Computed values

According to r²SCAN+rVV10, the reaction Al* + 3 F* + 2 NH3(g) → Al vacancy + AlF3(NH3)2(g) at a top Al atom (originally bonded to 5 F) on α-AlF₃(112̄0) (1.39 nm² cell) (remark: not checked against measurements) has an energy change of the overall reaction per etched atom of 1.44 eV.